According to a calculation of the electrons' pair interaction (RPA screening on LDA's bands, with Morel-Anderson retardation), Zr7N6H2 (No. 166) has a Coulomb pseudopotential μ* for a phonon energy of 25 meV of 0.09. At the a calculation of the electrons' pair interaction (RPA screening on LDA's bands, with Morel-Anderson retardation) level, Be3Pt2Sc (No. 191) shows a Coulomb pseudopotential μ* for a phonon energy of 25 meV of 0.10. At the a calculation of the electrons' pair interaction (RPA screening on LDA's bands, with Morel-Anderson retardation) level, CaYIr4 (F-43m) shows a Coulomb pseudopotential μ* for a phonon energy of 25 meV of 0.18.